DFT results

## B$_{3}$NPAs in P3m1
PET-MAD-S 1.6 (machine-learned potential) results
c$_{44}$: 132.5 GPa

## AlCuIr in P3m1
MACE-MPA-0 (machine-learned potential) results
c$_{44}$: 62.09 GPa

## wolfram in Im$\bar{3}$m
PBEsol results
c$_{44}$: 149.6 GPa
measured: C44 152 GPa (single crystal, 298 K)

## CdSrBaAs$_{2}$ in P3m1
PBE results
c$_{44}$: 20.87 GPa